Formula  Space group  Case  Method  Remark  Nearest-neighbor S–Zn distance (3 Zn atoms) [Å]  S–Zn stretching force constant for the 3 nearest Zn neighbors [eV/Å²]  Distance between S and its nearest Ga neighbour [Å]  Radial force constant of the shortest S–Ga pair [eV/Å²]
indium gallium zinc oxide (ZnInGaO4)  R3m, #160  substitutional S on the O site, ordered model, O site with 1 Ga and 3 Zn neighbors, q = 0  hybrid DFT (HSE06)  its small supercell probably lowers the symmetry  2.23  7.5  2.28  7.1